Simulation summary

r2SCAN predicts that RbMnSb (rubidium manganese antimonide) [P4/nmm, no. 129] has a calculated E_g of 1.29 eV.
r2SCAN+rVV10 predicts that KSnBr3 (potassium tin tribromide) [Cmcm, no. 63] has a calculated E_g of 2.32 eV.
HSE06 predicts that ZnIn2Te4 [I-42m] has a calculated E_g of 1.45 eV. In experiments on ZnIn2Te4 (β, chalcopyrite type), the band gap is 1.4 eV.
HSE06 predicts that CsCu3O2 (cesium copper oxide) [P-3m1, no. 164] has a calculated E_g of 2.89 eV.
DD-r2SCANH with spin-orbit coupling predicts that HfNI (hafnium nitride iodide) [Pmmn, no. 59] has a calculated E_g of 3.07 eV.
r2SCAN+rVV10 predicts that Pt3Bi2Te2 (platinum bismuth telluride) [R-3m, no. 166] has a calculated E_g of 0.00 eV.
r2SCAN predicts that GdTi3H8 (gadolinium titanium hydride) [Pm-3m, no. 221] has a calculated E_g of 0.00 eV.
HSE06 gives In2Zr(BO3)2 [R-3] a calculated E_g of 2.76 eV.
DD-RSH-CAM with spin-orbit coupling gives NaMgSb (sodium magnesium antimonide) [F-43m, no. 216] a calculated E_g of 1.84 eV.
HSE06 predicts that PdGeO3 [Pmma] has a calculated E_g of 2.80 eV.
HSE06 predicts that ordered PbTe0.75S0.25 [Pm-3m, no. 221] has a calculated E_g of 0.34 eV.
HSE06 predicts that (SCl2)(Br2) [Pmmn] has a calculated E_g of 2.04 eV.
rev-vdW-DF2 gives SnI2·2H2O [I-4m2, no. 119] a calculated E_g of 1.11 eV.
r2SCAN+rVV10 predicts that TlInSn2S4 [P2/m] has a calculated E_g of 0.00 eV.
DD-r2SCANH with spin-orbit coupling predicts that Rb2SiP2 [Ibam, no. 72] has a calculated E_g of 2.56 eV.
r2SCAN+rVV10 predicts that RbKSe3 (rubidium potassium selenide) [Cmc21, no. 36] has a calculated E_g of 1.00 eV.
r2SCAN predicts that KHoTi2O6 (potassium holmium titanium oxide) [Cmmm, no. 65] (remark: 4f levels left out) has a calculated E_g of 2.55 eV.
HSE06 with spin-orbit coupling predicts that WO2I2 (tungsten(VI) dioxydiiodide) [I4/mmm, no. 139] has a calculated E_g of 0.00 eV.
PBEsol gives intermetallic MgIr4Al3 [Im-3m, no. 229] a calculated E_g of 0.00 eV.
PBEsol gives KScSe2 [R-3m] a calculated E_g of 1.25 eV.
r2SCAN gives Pb2TmSbO6 [C2/c, no. 15] (remark: 4f levels left out) a calculated E_g of 3.29 eV.
r2SCAN predicts that intermetallic ZrTc2 [I4/mmm, no. 139] has a calculated E_g of 0.00 eV. In the lab, ZrTc2 (C14, P63/mmc) shows a band gap of 0 eV (a metal, no gap).
PBEsol gives MgHf2N3 [P-3m1] a calculated E_g of 0.00 eV.
PBE gives Pt2NiGe (platinum nickel germanide) [I4/mcm, no. 140] a calculated E_g of 0.00 eV.